compound & space group & functional & result \\
\hline
cubic gallium plutonium fluoride (GaPuF$_{6}$) & Fm$\bar{3}$m & r2SCAN+U & net magnetic moment 0.62 μB/atom \\
sodalite-type Cd$_{4}$Al$_{6}$O$_{12}$S & - & r2SCAN meta-GGA & field gradient Vzz (O) -4.29 ×10²¹ V/m²; field gradient's asymmetry (O) 0.40; quadrupole coupling size (O) 2.65 MHz; highest NQR line (O) 0.774 MHz; field gradient Vzz (S) 0.00 ×10²¹ V/m² \\
tetragonal lanthanum palladium zinc phosphide (La$_{2}$Pd$_{3}$ZnP$_{4}$) & P$\bar{4}$m2 & r2SCAN meta-GGA & resistivity times mean free path along worst axis 34.9 ×10⁻¹⁶ Ω m² \\
tetragonal TiRhPtGa intermetallic & I$\bar{4}$m2 & r2SCAN meta-GGA & interband ε2 (0.5 eV) 44; interband ε2 (0.75 eV) 35; interband ε2 (1 eV) 29; interband ε2 (1.25 eV) 25; interband ε2 (1.5 eV) 21; interband ε2 (2 eV) 24 \\
CuCo4AlSe8 & F-43m & r2SCAN shifted to the HSE06 gap & direct absorption at 589 nm 20 per μm; efficiency of an ideal solar cell 0.5 μm thick by direct absorption 12.9 % \\
BaCa3Mg4 & P4/mmm & r2SCAN meta-GGA & elastic constant (C11) 50.5 GPa; elastic constant (C12) 0.4 GPa; elastic constant (C13) 17.3 GPa; elastic constant (C33) 32.1 GPa; elastic constant (C44) 20.5 GPa; elastic constant (C66) 4.3 GPa \\
SrRuGa6 & P4/mmm & r2SCAN meta-GGA & width of hyperbolic range 0.00 eV; mean interband ε2 from 800 to 2500 nm 43 \\
tetragonal Ba$_{2}$Zn$_{3}$InAl$_{4}$ intermetallic & P$\bar{4}$m2 & r2SCAN meta-GGA & volume 23.3 Å³/atom \\
Li2ZrSnSe4 & P2/m & r2SCAN meta-GGA & interband ε2 (0.5 eV) 0.68; interband ε2 (0.75 eV) 0.38; interband ε2 (1 eV) 1.1; interband ε2 (1.25 eV) 3.7; interband ε2 (1.5 eV) 9.5; interband ε2 (2 eV) 7.3 \\
monoclinic potassium yttrium indium sulfide (K$_{3}$Y$_{2}$InS$_{6}$) & C2/m & r2SCAN+rVV10 & electron density of states mass 2.2 m_e; effective density of conduction states at 300 K 8.3e+19 per cm³; distance to the next conduction band 0.90 eV; hole mass 1.5 m_e; hole density of states mass 2.4 m_e; effective density of valence states at 300 K 9.2e+19 per cm³ \\
monoclinic CaBi$_{3}$O(PO$_{4}$)$_{3}$ & P2$_{1}$/m & r2SCAN shifted to the HSE06 gap & refractive index at 589 nm (at 13° from a) 1.91; refractive index at 589 nm (at 21° from c) 1.96; refractive index at 589 nm (along b) 1.98 \\
tetragonal Pd$_{8}$Ga intermetallic & I4/mmm & r2SCAN meta-GGA & states at the Fermi level 1.18 per eV per atom \\